First-principles data

Compound, Space group, Functional, Result
orthorhombic AsGaO5Si, "Cmcm, orthorhombic", r2SCAN+rVV10, density 3.03 g/cm³; energy above competing phases 235 meV/atom; cohesive energy 5.13 eV/atom
trigonal In5Mo6O19, "P321, trigonal", DFT-r2SCAN, density 6.67 g/cm³; cohesive energy 5.28 eV/atom; states at Fermi level 0.169 per eV per atom